DFT results

- AlB2-type hafnium diboride [P6/mmm, hexagonal]: DFT-r2SCAN phonon-induced electrical resistivity parallel to the basal plane at 300 K 4.690 micro-ohm cm, phonon-limited electrical resistivity ρ_c at 300 K 5.696 micro-ohm cm, electron-phonon coupling constant λ 0.134, electron mean free path λ (300 K) 45.77 nm; vs observed: resistivity = 9 μΩ cm (hexagonal), resistivity = 11 μΩ cm
- Nb2InC [R3m]: DFT-r2SCAN phonon-induced electrical resistivity parallel to the basal plane at 300 K 17.47 micro-ohm cm, phonon-limited electrical resistivity ρ_c at 300 K 66.82 micro-ohm cm, electron-phonon coupling constant λ 0.393, electron mean free path λ (300 K) 7.046 nm
- CaZnGe [P4/nmm], on the lattice of CaZnSn: DFT-PBEsol phonon-induced electrical resistivity parallel to the basal plane at 300 K 51.50 micro-ohm cm, phonon-limited electrical resistivity ρ_c at 300 K 357.2 micro-ohm cm, electron-phonon coupling constant λ 0.268, electron mean free path λ (300 K) 10.37 nm
- LiZrIn6 [P4/mmm, tetragonal]: DFT-r2SCAN phonon-induced electrical resistivity parallel to the basal plane at 300 K 29.20 micro-ohm cm, phonon-limited electrical resistivity ρ_c at 300 K 22.54 micro-ohm cm, electron-phonon coupling constant λ 0.492, electron mean free path λ (300 K) 6.800 nm
- CaGa2 [P63/mmc, hexagonal]: DFT-PBEsol phonon-induced electrical resistivity parallel to the basal plane at 300 K 19.88 micro-ohm cm, phonon-limited electrical resistivity ρ_c at 300 K 48.25 micro-ohm cm, electron-phonon coupling constant λ 0.123, electron mean free path λ (300 K) 24.36 nm
- Mg2GaSn [I4/mmm, tetragonal], on the lattice of Mg2AlSn: DFT-PBEsol phonon-induced electrical resistivity parallel to the basal plane at 300 K 7.989 micro-ohm cm, phonon-limited electrical resistivity ρ_c at 300 K 12.19 micro-ohm cm, electron-phonon coupling constant λ 0.714, electron mean free path λ (300 K) 8.888 nm
- Cu3In [P63/mmc, hexagonal]: DFT-PBEsol phonon-induced electrical resistivity parallel to the basal plane at 300 K 5.860 micro-ohm cm, phonon-limited electrical resistivity ρ_c at 300 K 4.479 micro-ohm cm, electron-phonon coupling constant λ 0.300, electron mean free path λ (300 K) 15.72 nm
- RuIr [P4/nmm]: DFT-r2SCAN phonon-induced electrical resistivity parallel to the basal plane at 300 K 7.566 micro-ohm cm, phonon-limited electrical resistivity ρ_c at 300 K 9.219 micro-ohm cm, electron-phonon coupling constant λ 0.593, electron mean free path λ (300 K) 5.954 nm
- PtAuNi2Si2 [P3m1]: DFT-r2SCAN phonon-induced electrical resistivity parallel to the basal plane at 300 K 13.58 micro-ohm cm, phonon-limited electrical resistivity ρ_c at 300 K 28.30 micro-ohm cm, electron-phonon coupling constant λ 0.446, electron mean free path λ (300 K) 8.464 nm
- Pd3Au [I4/mmm]: DFT-r2SCAN phonon-induced electrical resistivity parallel to the basal plane at 300 K 10.77 micro-ohm cm, phonon-limited electrical resistivity ρ_c at 300 K 15.84 micro-ohm cm, electron-phonon coupling constant λ 0.297, electron mean free path λ (300 K) 11.97 nm
- Ta3Ru [P4/mmm, tetragonal]: DFT-r2SCAN phonon-induced electrical resistivity parallel to the basal plane at 300 K 6.955 micro-ohm cm, phonon-limited electrical resistivity ρ_c at 300 K 12.28 micro-ohm cm, electron-phonon coupling constant λ 0.203, electron mean free path λ (300 K) 17.20 nm
- Pt2Ag [P-3m1, trigonal]: DFT-PBEsol phonon-induced electrical resistivity parallel to the basal plane at 300 K 7.163 micro-ohm cm, phonon-limited electrical resistivity ρ_c at 300 K 9.793 micro-ohm cm, electron-phonon coupling constant λ 0.309, electron mean free path λ (300 K) 9.636 nm
- RuCo2NiSi8 [P4/mmm, tetragonal], +3% biaxial strain in the (001) plane, other dimensions held: DFT-PBEsol phonon-induced electrical resistivity parallel to the basal plane at 300 K 55.24 micro-ohm cm, phonon-limited electrical resistivity ρ_c at 300 K 62.26 micro-ohm cm, electron-phonon coupling constant λ 1.249, electron mean free path λ (300 K) 2.249 nm
- Ta3In [P4/mmm, tetragonal], +2.4% uniaxial strain along [001]: DFT-PBEsol phonon-induced electrical resistivity parallel to the basal plane at 300 K 20.55 micro-ohm cm, phonon-limited electrical resistivity ρ_c at 300 K 57.09 micro-ohm cm, electron-phonon coupling constant λ 0.314, electron mean free path λ (300 K) 6.810 nm
- HfNbIr4Zn2 [P4/mmm]: DFT-r2SCAN phonon-induced electrical resistivity parallel to the basal plane at 300 K 21.57 micro-ohm cm, phonon-limited electrical resistivity ρ_c at 300 K 4.096 micro-ohm cm, electron-phonon coupling constant λ 0.230, electron mean free path λ (300 K) 15.73 nm
- YNi2P2 [P-3m1, trigonal]: DFT-PBEsol phonon-induced electrical resistivity parallel to the basal plane at 300 K 16.00 micro-ohm cm, phonon-limited electrical resistivity ρ_c at 300 K 18.80 micro-ohm cm, electron-phonon coupling constant λ 0.315, electron mean free path λ (300 K) 7.433 nm